Computed values

SrRuO3 in Imma, +2% biaxial strain in the (010) plane
functional: r2SCAN meta-GGA
net magnetization: 0.4 μB/atom
lab value: unstrained SrRuO3 (orthorhombic perovskite, Pnma): saturation moment per atom = 0.28 μB